Q: What does GGA-PBEsol give for a (111)-oriented surface of cubic LiHfAl2 in Fm-3m?
A: The WF is 3.9 eV.

Task: estimate the r2SCAN+rVV10 result for Zn3WO6 in Pa-3.
Answer: ρ_calc 6.62 g/cm^3, decomposition energy (negative if stable) 77 meV per atom and cohesive energy E_c 4.95 eV per atom

Q: What does HSE06 hybrid DFT give for orthorhombic InOBr (indium oxybromide) in Pmmn?
A: The calculated smallest direct band-gap energy E_g,dir is 3.36 eV and the calculated band gap with SOC is 3.08 eV.

Q: What does GGA-PBEsol give for inverse perovskite La3SnN?
A: The K_0 is 77 GPa.

Q: What does r2SCAN meta-GGA give for the (2-13) surface of Ru5ZnAl7 in P-1?
A: The WF is 4.8 eV.

Task: estimate the r2SCAN meta-GGA result for hexagonal Mn2Au2OS3 in P-6m2.
Answer: G 22 GPa and Young modulus 60 GPa

Q: What does r2SCAN, averaged at 300 K, over all directions give for orthorhombic Mg2ZnO3 in Cmcm?
A: The average effective mass of holes is 0.86 m_0.

Q: What does HSE06 hybrid DFT give for orthorhombic BaZnH4 in Pnma?
A: The calculated smallest direct band-gap energy E_g,dir is 4.05 eV.

Task: estimate the r2SCAN meta-GGA result for triclinic NaMo2O5 in P-1.
Answer: G 66 GPa and Young modulus 167 GPa

Task: estimate the an optimally tuned hybrid (PBE-based, with a spin-orbit correction) result for cubic Zn2Ge3O8 in P4332.
Answer: calculated difference between the minimum direct gap and the fundamental gap with the optimally tuned hybrid functional 0.05 eV

Task: estimate the r2SCAN meta-GGA result for tetragonal Mg4CuZn4AlSi10P20 in I-4.
Answer: E_f -0.4 eV per atom

Task: estimate the r2SCAN meta-GGA result for orthorhombic K2Hf2Se5 in Cmc21.
Answer: atomic volume 29 A^3/atom

Task: estimate the r2SCAN+U result for rhombohedral MgFe3Ge2O8 in R-3m.
Answer: G 74 GPa and Young modulus 196 GPa

Q: What does r2SCAN meta-GGA give for cubic KBaScWO6 in F-43m?
A: The net magnetic moment μ is 0.0 μB/atom.

Q: What does r2SCAN meta-GGA give for tetragonal Ni2FeSb in P4/nmm?
A: The E_f is 0.0 eV per atom.

Task: estimate the r2SCAN meta-GGA result for orthorhombic Mn6B5C in Amm2.
Answer: G 188 GPa and Young modulus 449 GPa